Calculated properties

Within TM, TaZr₂CN₂ (space group Imm2, no. 44) is found to have a near-Fermi-level density of states (DOS, window half-width ≈ 0.2 eV) of 0.314 states/eV per atom.
Within DFT-LDA, ZrWSi (space group P-62m) is found to have a near-Fermi-level density of states (DOS, window half-width ≈ 0.2 eV) of 0.973 states/eV per atom.
Within DFT-LDA, BaCaCuAl intermetallic (space group R3m, no. 160) is found to have a near-Fermi-level density of states (DOS, window half-width ≈ 0.2 eV) of 0.885 states/eV per atom and an average band velocity magnitude at EF of 2.964 10⁵ m/s.
Within r2SCAN meta-GGA, T′-La2CuO4 (space group I4/mmm) (+1% biaxial strain in the (110) plane) is found to have a near-Fermi-level density of states (DOS, window half-width ≈ 0.2 eV) of 0.108 states/eV per atom, an energy difference ΔE with respect to the unstrained lattice of 2.570 meV per atom and a ⟨σ∥⟩ (tension positive) of 2.823 GPa.
FeGa₂Si (iron gallium silicide) (space group P6₃/mmc, no. 194) was studied in WC, where its near-Fermi-level density of states (DOS, window half-width ≈ 0.2 eV) equals 0.414 states/eV per atom.
Within SG4, MgSc2Sn (space group P4/mmm) is found to have a near-Fermi-level density of states (DOS, window half-width ≈ 0.2 eV) of 1.075 states/eV per atom, an average band velocity magnitude at EF of 2.639 10⁵ m/s, a VRH shear modulus G of 41.22 GPa, a polycrystalline Young's modulus (Hill) of 102.8 GPa, an elastic stiffness constant C11 of 117.5 GPa and an elastic stiffness constant C12 of 26.98 GPa.
ordered CuBr₁.₅Cl₀.₅ (space group Pm, no. 6) was studied in BEEF-vdW (remark: doubtful: it relaxed to a cell whose proportions differ from the given one's by over 8%), where its near-Fermi-level density of states (DOS, window half-width ≈ 0.2 eV) equals 0.628 states/eV per atom, its spin polarisation near the Fermi level equals -8.83 % and its largest atomic spin magnetic moment equals 0.409 μ_B.
Within DFT (PBEsol), MgHf₃C (magnesium hafnium carbide) (space group Pm-3m, no. 221) is found to have a near-Fermi-level density of states (DOS, window half-width ≈ 0.2 eV) of 0.435 states/eV per atom, a VRH shear modulus G of 97.72 GPa, a polycrystalline Young's modulus (Hill) of 237.6 GPa, an elastic stiffness constant C11 of 301.2 GPa, an elastic stiffness constant C12 of 58.06 GPa and an elastic stiffness constant C44 of 84.41 GPa.
Within optB88-vdW, VMnGa intermetallic (space group I4mm, no. 107) is found to have a near-Fermi-level density of states (DOS, window half-width ≈ 0.2 eV) of 1.058 states/eV per atom and an average band velocity magnitude at EF of 2.087 10⁵ m/s.
Within HSEsol, Nb₆TaZn intermetallic (space group I4/mmm, no. 139) is found to have a near-Fermi-level density of states (DOS, window half-width ≈ 0.2 eV) of 0.903 states/eV per atom.
SrRh₂B₂N (space group I4/mmm, no. 139) (P = 5 GPa) was studied in HSE06 hybrid DFT, where its near-Fermi-level density of states (DOS, window half-width ≈ 0.2 eV) equals 0.134 states/eV per atom.
Within vdW-DF2, GeV₂S₄Se₂ (space group P-3m1, no. 164) is found to have a near-Fermi-level density of states (DOS, window half-width ≈ 0.2 eV) of 0.443 states/eV per atom, a spin polarisation near the Fermi level of 77.31 % and a largest atomic spin magnetic moment of 1.145 μ_B.
TiPtCu₂ intermetallic (space group I4/mmm, no. 139) was studied in DFT-LDA, where its near-Fermi-level density of states (DOS, window half-width ≈ 0.2 eV) equals 0.673 states/eV per atom and its average band velocity magnitude at EF equals 3.121 10⁵ m/s.
Within WC, MnCo₄Al₂In intermetallic (space group Pmmm, no. 47) is found to have a near-Fermi-level density of states (DOS, window half-width ≈ 0.2 eV) of 0.551 states/eV per atom, a spin polarisation near the Fermi level of 49.34 % and a largest atomic spin magnetic moment of 2.633 μ_B.
Within DFT (PBEsol), SrPt₂Cd₃ intermetallic (space group P6/mmm, no. 191) is found to have a near-Fermi-level density of states (DOS, window half-width ≈ 0.2 eV) of 0.391 states/eV per atom, a VRH shear modulus G of 34.99 GPa, a polycrystalline Young's modulus (Hill) of 92.93 GPa, an elastic stiffness constant C11 of 114.0 GPa, an elastic stiffness constant C12 of 56.35 GPa and an elastic stiffness constant C13 of 81.39 GPa.
Within DFT-LDA, Ca₂AgGa intermetallic (space group Fm-3m, no. 225) is found to have a near-Fermi-level density of states (DOS, window half-width ≈ 0.2 eV) of 0.667 states/eV per atom and an average band velocity magnitude at EF of 6.148 10⁵ m/s.